ordered Hf0.5Zr3.5FeNiAs2 (Cm) was studied in DFT-HSE06, where its calculated bandgap equals 0.0 eV. Y3Mn4Sn4 (Immm) was studied in DFT-r2SCAN, where its calculated bandgap equals 0.0 eV.